Computed values

We ran PBEsol on charge-compensated Eu-doped tetragonal ZrO<sub>2</sub> (P42/nmc) with Eu on 6.25% of cation sites and vacancies on 1.56% of O sites (zero stress, one Zr<sub>30</sub>Eu<sub>2</sub>O<sub>63</sub> special quasirandom structure (SQS)) (remark: the same calculation in r2SCAN+rVV10 missed its lab check) and found that its mean static permittivity (at fixed strain) is 44.0, its lowest principal static permittivity (at fixed strain) is 23.2, its middle principal static permittivity (at fixed strain) is 52.8 and its highest principal static permittivity (at fixed strain) is 56.0.